gas-phase dissociative electron attachment e⁻ + GaMe2(dmp) → GaMe2 + dmp⁻, dmp: 3-dimethylaminopropyl by B2GP-PLYP-D3(BJ)//ωB97X-D3(BJ) (remark: not checked against measurements) → thermochemical threshold Eth(0 K) 3.95 eV
the gas-phase dissociative electron attachment e⁻ + GeHEt3 → GeHEt2 + C2H5⁻ by PBE0-D3(BJ)//ωB97X-D3(BJ) (remark: not checked against measurements) → thermochemical threshold Eth(0 K) 3.50 eV
gas-phase dissociative electron attachment e⁻ + Zr(NMe2) → Zr + NMe2⁻ by CCSD(T)//ωB97X-D3(BJ) (remark: not checked against measurements; a ground state's spin is unsure; an atom's spin-orbit lowering may be too small) → thermochemical threshold Eth(0 K) 3.12 eV
gas-phase dissociative electron attachment e⁻ + AlH(OtBu) → Al(OtBu) + H⁻ by PBE0-D3(BJ)//ωB97X-D3(BJ) (remark: not checked against measurements) → thermochemical threshold Eth(0 K) 0.88 eV
gas-phase dissociative electron attachment e⁻ + Se(tBu)Cl → SeCl + tBu⁻ by CCSD(T)//ωB97X-D3(BJ) (remark: not checked against measurements) → thermochemical threshold Eth(0 K) 2.63 eV
gas-phase dissociative ionization e⁻ + SiMe3(NHSiMe3) → SiMe2(NHSiMe3) + CH3⁺ + 2 e⁻ by ωB97M-V//ωB97X-D3(BJ) (remark: not checked against measurements) → thermochemical threshold Eth(0 K) 13.75 eV
gas-phase dissociative attachment (e + AlCl(OH)2 → OH + AlCl(OH)⁻) by r2SCAN-D4//ωB97X-D3(BJ) (remark: not checked against measurements) → thermochemical threshold Eth(0 K) 3.53 eV
gas-phase ion-pair formation e⁻ + AlCl2(StBu) → AlCl2⁻ + StBu⁺ (rearranged) + e⁻ by ωB97M-V//ωB97X-D3(BJ) (remark: not checked against measurements) → thermochemical threshold Eth(0 K) 7.78 eV
gas-phase dissociative electron attachment e⁻ + Ru(acac) → Ru⁻ + acac, acac: acetylacetonato by ωB97M-V//ωB97X-D3(BJ) (remark: not checked against measurements; a ground state's spin is unsure; an atom's spin-orbit lowering may be too small) → thermochemical threshold Eth(0 K) 2.52 eV
electron-impact ion-pair formation from gas-phase CHI2 giving CHI⁺ and I⁻ by CCSD(T)//ωB97X-D3(BJ) (remark: not checked against measurements) → thermochemical threshold Eth(0 K) 8.00 eV
the gas-phase dissociative electron attachment e⁻ + CF3OCHF2 → CHF2O⁻ + CF3, parent molecule: difluoromethyl trifluoromethyl ether by B2GP-PLYP-D3(BJ)//ωB97X-D3(BJ) (remark: not checked against measurements) → thermochemical threshold Eth(0 K) 0.61 eV
gas-phase ion-pair formation e⁻ + 1,3,5-C6H3F3 → C6H2F3⁺ (SMILES Fc1[c]c(F)cc(F)c1) + H⁻ + e⁻, parent molecule: 1,3,5-trifluorobenzene by B2GP-PLYP-D3(BJ)//ωB97X-D3(BJ) (remark: not checked against measurements) → thermochemical threshold Eth(0 K) 14.06 eV
gas-phase dissociative electron attachment e⁻ + GaHMe2 → GaMe2 + H⁻ by PBE0-D3(BJ)//ωB97X-D3(BJ) (remark: not checked against measurements) → thermochemical threshold Eth(0 K) 2.70 eV
ion-pair production in the gas phase (e + AlCl3(CO) → CO⁺ + AlCl3⁻ + e) by ωB97M-V//ωB97X-D3(BJ) (remark: not checked against measurements) → thermochemical threshold Eth(0 K) 13.43 eV
gas-phase dissociative ionization e⁻ + TiCp(NH2) → TiCp⁺ + NH2 + 2 e⁻ by ωB97M-V//ωB97X-D3(BJ) (remark: not checked against measurements) → thermochemical threshold Eth(0 K) 9.69 eV
gas-phase dissociative electron attachment e⁻ + NMe2Pr → (CH3)2NCH2CH2 + CH3⁻, parent molecule: N,N-dimethylpropylamine by B2GP-PLYP-D3(BJ)//ωB97X-D3(BJ) (remark: not checked against measurements) → thermochemical threshold Eth(0 K) 3.71 eV